DFT results

We ran optB86b-vdW on RbGeBr3 (space group R3m, No. 160) and found that its formation energy is -1.10 eV per atom.